Simulation summary

delta-B2H8Mg, (100)-plane biaxial strain: +0.5% / DFT (LDA) / hole effective mass (harmonic mean over directions) 1.824 mₑ
O6PbSrZr2 in No. 107, fixed SrPbTi2O6 cell / optB88-vdW (remark: doubtful) / hole effective mass (harmonic mean over directions) 0.798 mₑ
half-Heusler FeSbTa in No. 216, +3% strain along [110], no Poisson relaxation / DFT (LDA) (remark: doubtful) / hole effective mass (harmonic mean over directions) 0.961 mₑ
AlFe2O6Sc in No. 146 / DFT-PBEsol (remark: doubtful) / hole effective mass (harmonic mean over directions) 2.448 mₑ
Mg2GeSiN4 in Pc, -0.75% uniaxial strain along [010] / DFT-PBE / hole effective mass (harmonic mean over directions) 1.711 mₑ / energy difference ΔE with respect to the unstrained lattice 0.471 meV per atom / uniaxial stress σ (positive in tension) -1.656 GPa
GeMgSr in No. 216, fixed CaMgGe cell / DFT-PBEsol / hole effective mass (harmonic mean over directions) 0.478 mₑ / shear modulus (VRH average) 25.73 GPa / Young's modulus (Voigt–Reuss–Hill average) 67.49 GPa / stiffness matrix element C11 114.5 GPa / stiffness matrix element C12 32.33 GPa
Ge2Bi2Se2Te3 in Cm / optB88-vdW (remark: doubtful: the gap is so narrow that the bands may be inverted) / hole effective mass (harmonic mean over directions) 0.163 mₑ
ordered Cd0.25Zn0.75O in No. 8, +2% biaxial strain in (100), no Poisson relaxation / DFT-PBEsol (remark: doubtful: the gap is so narrow that the bands may be inverted) / hole effective mass (harmonic mean over directions) 0.195 mₑ
Zn3S2Se in P3m1, -1.2% biaxial strain in the (11-20) plane / DFT (LDA) / hole effective mass (harmonic mean over directions) 0.297 mₑ
CaMgS2 in No. 74 / DFT (LDA) / hole effective mass (harmonic mean over directions) 0.451 mₑ
pyrite-type CdSe2, +2% biaxial strain in (001), no Poisson relaxation / DFT-PBEsol / hole effective mass (harmonic mean over directions) 0.417 mₑ / energy difference ΔE with respect to the unstrained lattice 6.502 meV per atom / average of the two in-plane principal stresses (tension taken as positive) 2.230 GPa
Al3As4B3P2 in No. 38 / PBE+D3(BJ) (remark: doubtful: the gap is so narrow that the bands may be inverted) / hole effective mass (harmonic mean over directions) 0.526 mₑ
ordered Sn0.5Ge0.5O2 in No. 13, +2% biaxial strain in (001), no Poisson relaxation / DFT-PBE (remark: doubtful) / hole effective mass (harmonic mean over directions) 3.876 mₑ / energy difference ΔE with respect to the unstrained lattice 10.32 meV per atom
CaSrSn2O6 in P4/mmm / DFT-PBEsol (remark: doubtful) / hole effective mass (harmonic mean over directions) 0.988 mₑ
Al2B3GaN6 in No. 156 / mBJ / hole effective mass (harmonic mean over directions) 0.790 mₑ
CdSSe4 in No. 31 / DFT-PBEsol / hole effective mass (harmonic mean over directions) 0.543 mₑ
rock-salt rubidium iodide / DFT-PBE / hole effective mass (harmonic mean over directions) 1.174 mₑ
Ga2InP3 in No. 156, (0001)-plane biaxial strain: -0.75% / optB88-vdW / hole effective mass (harmonic mean over directions) 0.198 mₑ
Al2N3Y in No. 36, uniaxial strain ∥ [010]: +1% / DFT-PBEsol / hole effective mass (harmonic mean over directions) 1.333 mₑ / energy difference ΔE with respect to the unstrained lattice 0.625 meV per atom / uniaxial stress σ (positive in tension) 1.682 GPa
ordered Sc0.5Ga0.5N in No. 166, uniaxial strain ∥ [11-20]: -3% / DFT (LDA) (remark: doubtful) / hole effective mass (harmonic mean over directions) 0.714 mₑ
Al4P3As in Amm2, +1% biaxial strain in the (001) plane / DFT-PBE / hole effective mass (harmonic mean over directions) 0.305 mₑ / energy difference ΔE with respect to the unstrained lattice 1.568 meV per atom / average of the two in-plane principal stresses (tension taken as positive) 1.184 GPa
C7Si6Sn in No. 160 / DFT-r2SCAN / hole effective mass (harmonic mean over directions) 0.603 mₑ
TiO2 in P3221 / DFT-PBEsol (remark: doubtful) / hole effective mass (harmonic mean over directions) 1.681 mₑ [observed: TiO2 (anatase, I41/amd): hole mass = 0.8 m_e]
AlB3N4 in No. 6, uniaxial strain ∥ [100]: -1% / GLLB-SC (remark: doubtful) / hole effective mass (harmonic mean over directions) 0.918 mₑ